Simulation summary

PbCdF4 (space group P4/mmm), element: F, temperature: 800, vacancies: 0 | PET-MAD, by classical dynamics | log10 of the F tracer diffusivity D* (or its upper limit) from 800 K MD simulations of the pristine crystal with a universal ML force field: -4.99 cm²/s | universal-MLIP MD log₁₀(σ) for F ion conduction in the defect-free lattice at T = 800 K (value or upper bound): 0.32 S/cm | universal-potential MD activation energy Q for fluorine diffusion in the ideal crystal: 0.27 eV